Simulation summary

strontium yttrium oxide (SrY2O4) (#62) (element: Sr) was studied in r2SCAN, harmonic, where its root-mean-square displacement of Sr along one axis at 298 K by r2SCAN equals 0.08 Å.